First-principles data

formula & symmetry & method & DOS within ~0.4 eV of E$_F$ [states/eV per atom] \\
\hline
In2Ga3Sb5 & F222 & DFT (PBEsol) & 0.408 \\